Simulation summary

reaction SiHCl3* → SiHCl2* + Cl* on Ni-terminated δ-Ni2Si(100) (axes b < a < c) precovered with 5.7 Cl per nm², 1.05 nm² cell by harmonic transition-state theory on optB88-vdW//rev-vdW-DF2 (remark: the same calculation in rev-vdW-DF2 missed its lab check on clean surfaces' barriers; the layer rearranges into a higher form than its reference, and a lower one may exist; the barrier may be too high, as the path starts above the reactants' lowest state) → log10 of the backward rate constant in s⁻¹ (300 °C, per site at unit coverages) 1.9
the reaction Si2H6* + F* → SiH3SiH2* + HF* on Si-terminated tetragonal MoSi2(112) precovered with 14.5 F per nm², 1.24 nm² cell by harmonic transition-state theory on optB88-vdW//rev-vdW-DF2 (remark: the same calculation in rev-vdW-DF2 missed its lab check on clean surfaces' barriers; the surface itself rearranges; an adsorbed state may be short-lived; the layer rearranges into a higher form than its reference, and a lower one may exist; the layer has a lower arrangement that the search missed; the barrier may be too high, as the path starts above the reactants' lowest state; may include a further rebuilding of the surface) → log10 of the backward rate constant in s⁻¹ (300 °C, per site at unit coverages) 0.0
the reaction CH3* → CH2* + H* on Ni/Si-terminated NiSi(111) precovered with 5.2 CH3 per nm², 1.16 nm² cell by harmonic transition-state theory on r²SCAN+rVV10//rev-vdW-DF2 (remark: the same calculation in rev-vdW-DF2 missed its lab check on clean surfaces' barriers; the layer rearranges into a higher form than its reference, and a lower one may exist) → log10 of the backward rate constant in s⁻¹ (300 °C, per site at unit coverages) 8.7
reaction dmap* → CH3N(CH2)CH2CH(CH3)O* + H* on Al/Cu-terminated θ-CuAl2(101), dmap: 1-dimethylamino-2-propoxide by harmonic transition-state theory on r²SCAN+rVV10//rev-vdW-DF2 (remark: the same calculation in rev-vdW-DF2 missed its lab check on barriers; the surface itself rearranges) → log10 of the backward rate constant in s⁻¹ (300 °C, per site at unit coverages) 3.8
SiH<sub>4</sub>* dissociation to SiH<sub>3</sub>* + H* on the (10-12) face of Si-terminated NbSi<sub>2</sub> carrying 3.9 N(CH<sub>3</sub>)<sub>2</sub> per nm², 1.53 nm² cell by harmonic transition-state theory on r²SCAN+rVV10//rev-vdW-DF2 (remark: the same calculation in rev-vdW-DF2 missed its lab check on clean surfaces' barriers; the layer rearranges into a higher form than its reference, and a lower one may exist) → log10 of the backward rate constant in s⁻¹ (300 °C, per site at unit coverages) 7.5
H elimination from adsorbed Si<sub>3</sub>H<sub>8</sub> to adsorbed SiH<sub>3</sub>SiHSiH<sub>3</sub> on Si-terminated IrSi(011) (lattice axes b < a < c) carrying 8.9 Cl/nm², 1.57 nm² cell by harmonic transition-state theory on rev-vdW-DF2 (remark: this method missed its lab check on clean surfaces' barriers; the layer rearranges into a higher form than its reference, and a lower one may exist) → log10 of the backward rate constant in s⁻¹ (300 °C, per site at unit coverages) 0.5
CHCHCCHCH* + O* → CHCHCCHC* + OH* step on the (100) surface of Ir by harmonic transition-state theory on r²SCAN+rVV10//rev-vdW-DF2 (remark: the same calculation in rev-vdW-DF2 missed its lab check on barriers) → log10 of the backward rate constant in s⁻¹ (300 °C, per site at unit coverages) 10.9
Langmuir–Hinshelwood step Ni(tmeda)Cl<sub>2</sub>* + AlH(CH<sub>3</sub>)<sub>2</sub>* → Ni(tmeda)Cl* + AlH(CH<sub>3</sub>)<sub>2</sub>Cl* on Al-terminated NiAl(100), tmeda: tetramethylethylenediamine by harmonic transition-state theory on optB88-vdW//rev-vdW-DF2 (remark: the same calculation in rev-vdW-DF2 missed its lab check on barriers; a bond is so stretched that an adsorbate may be little more than its pieces; the barrier may be far too high, as the path may not begin at the reactant's lowest pose; only an estimate, as no saddle converged) → log10 of the backward rate constant in s⁻¹ (300 °C, per site at unit coverages) 8.5
the reaction CH3C(CH2)N* → CH3CN* + CH2* on Si-terminated CoSi2(111) precovered with 5.4 N per nm², 1.12 nm² cell by harmonic transition-state theory on optB88-vdW//rev-vdW-DF2 (remark: the same calculation in rev-vdW-DF2 missed its lab check on clean surfaces' barriers; the surface itself rearranges; the layer rearranges into a lower form than its reference; the layer has a lower arrangement that the search missed; the barrier may be too high, as the path starts above the reactants' lowest state; may include a further rebuilding of the surface; the layer is metastable) → log10 of the backward rate constant in s⁻¹ (300 °C, per site at unit coverages) 2.1
reaction H<sub>2</sub>* → 2 H* on Mo(321) precovered with 1.8 PhEt per nm², 1.67 nm² cell, PhEt: ethylbenzene by harmonic transition-state theory on rev-vdW-DF2 (remark: this method missed its lab check on clean surfaces' barriers) → log10 of the backward rate constant in s⁻¹ (300 °C, per site at unit coverages) 3.0, log10 of the reaction probability per collision from the gas (300 °C, if the layer doesn't block it) 0.0
reaction H2O* + O* → 2 OH* on Si-terminated Mo3Si(110) precovered with 11.8 O per nm², 1.35 nm² cell by harmonic transition-state theory on optB88-vdW//rev-vdW-DF2 (remark: the same calculation in rev-vdW-DF2 missed its lab check on clean surfaces' barriers; the surface itself rearranges; the layer has a lower arrangement that the search missed; the layer rearranges into a higher form than its reference, and a lower one may exist) → log10 of the backward rate constant in s⁻¹ (300 °C, per site at unit coverages) 0.7
reaction TaCp2* → Ta(cyclo[CCHCHCHCH])(Cp)* + H* on Si-terminated TaSi2(10-12) by harmonic transition-state theory on optB88-vdW//rev-vdW-DF2 (remark: the same calculation in rev-vdW-DF2 missed its lab check on barriers; an adsorbate's ring lies on the surface, and has nearly left its metal; the surface itself rearranges) → log10 of the backward rate constant in s⁻¹ (300 °C, per site at unit coverages) 2.5
reaction Ru(C6H6)(chd)* → Ru(cyclo[CCHCHCHCHCH])(chd)* + H* on Ru(10-11), chd: 1,3-cyclohexadiene by harmonic transition-state theory on r²SCAN+rVV10//rev-vdW-DF2 (remark: the same calculation in rev-vdW-DF2 missed its lab check on barriers; an adsorbate's ring lies on the surface, and has nearly left its metal) → log10 of the backward rate constant in s⁻¹ (300 °C, per site at unit coverages) -20.7
reaction RhCp(CO)2* + O* → RhCp(CO)* + CO2* on Rh(111) by harmonic transition-state theory on rev-vdW-DF2 (remark: this method missed its lab check on barriers; an adsorbate's ring lies on the surface, and has nearly left its metal; a lower path, on which other bonds change too, may exist) → log10 of the backward rate constant in s⁻¹ (300 °C, per site at unit coverages) 2.7
SiH<sub>3</sub>SiHSiH<sub>3</sub>* dissociation into SiH<sub>3</sub>SiH* + SiH<sub>3</sub>* on the silicon-terminated (210) surface of TiSi (b < c < a setting) by harmonic transition-state theory on r²SCAN+rVV10//rev-vdW-DF2 (remark: the same calculation in rev-vdW-DF2 missed its lab check on barriers) → log10 of the backward rate constant in s⁻¹ (300 °C, per site at unit coverages) 10.1
reaction ScCp2Cl* + Si* → ScCp2* + SiCl* on Sc/Si-terminated ScSi(010) (axes c < a < b) by harmonic transition-state theory on RPBE//rev-vdW-DF2 (remark: a bond is so stretched that an adsorbate may be little more than its pieces; no saddle, and the path may rise further) → log10 of the backward rate constant in s⁻¹ (300 °C, per site at unit coverages) 0.4